DFT results

Al$_{3}$MnNi$_{2}$, (110) film, about 8 Å thick / DFT-LDA / net moment: 0.42 μB per atom
ordered Mg$_{0.2}$Cd$_{0.8}$Se(100) surface in I-4, 9.6 Å film / BEEF-vdW / calculated band gap: 0.85 eV
Pd3Te, (110) film, about 14 Å thick, with Zr for the outermost Pd / r²SCAN (remark: doubtful: the cells may differ in a second way, such as a distortion that only some of them made, so their differences needn't come from the stated change) / work function: 4.64 eV
STeW, neutral missing Te atom ($\mathrm{v_{Te}}$) in a sheet, 48-atom cell / HSE / height between the outermost atoms: 3.600 Å / mean outward shift of the defect site's first shell of neighbours: -0.072 Å / largest shift of a host atom: 0.200 Å